Calculated properties

## K2Ge2Si2O7 in P-3m1, trigonal
GGA-PBE results
direction-averaged hole mass mh (harmonic mean): 2.496 m₀